DFT results

Calculations on tetragonal Zr4NbC5 in No. 139 with r2SCAN meta-GGA yield a Fermi-level DOS projected onto Zr 4d orbitals (per eV per Zr atom) of 0.18, a Fermi-level DOS projected onto Nb 4d orbitals (per eV per Nb atom) of 0.40 and a Fermi-level DOS projected onto C 2p orbitals (per eV per C atom) of 0.19. Calculations on ZrTaIr2 in Amm2 with r2SCAN meta-GGA yield an absolute value of eQV_zz/h at the tantalum nucleus of 283 MHz and a highest NQR transition frequency for Ta of 60.7 MHz. With r2SCAN+rVV10, we obtain for rhombohedral Li2SnGeBr6 in No. 146 an enthalpy of formation of -1.09 eV atom⁻¹. Calculations on cubic InCrCl3 in No. 221 with HSE06 hybrid DFT yield a calculated single-spin-channel band gap of 4.31 eV. With r2SCAN meta-GGA, we obtain for orthorhombic UO2Br2 in No. 62 a principal EFG component Vzz at the U site of 57.6 ×10²¹ V/m², a ηQ(U) of 0.09, a principal EFG component Vzz at the Br site of -17.0 ×10²¹ V/m², a ηQ(Br) of 0.67, an absolute value of eQV_zz/h at the bromine nucleus of 127 MHz and a highest NQR transition frequency for Br of 68.0 MHz. With HSE06 hybrid DFT, we obtain for tetragonal Ba(OH)Br·2H2O in No. 129 a calculated band gap of 6.32 eV. Calculations on monoclinic C18H16N4O in No. 15 with r2SCAN+rVV10 yield an energy above the convex hull of 193 meV atom⁻¹, a cohesive energy per atom of 5.14 eV atom⁻¹ and a density of 1.41 g cm⁻³. Calculations on RbH2SeI in Pmma with r2SCAN+rVV10 yield a calculated min. direct gap (incl. SOC) of 3.81 eV.